With DFT (PBE), we obtain for Na2HgO2 [I4/mmm] ((001)-plane biaxial strain: +2.4%) an energy difference ΔE with respect to the unstrained lattice of 3.642 meV atom⁻¹ and a ⟨σ_∥⟩ (tension positive) of 1.611 GPa. With DFT-LDA, we obtain for a sheet of Bi2Sb2Te3Se3 (+0.8% biaxial strain in its plane) an energy difference ΔE with respect to the unstrained lattice of 1.010 meV atom⁻¹ and an avg. in-plane σ_2D (tension > 0) of 0.666 N/m.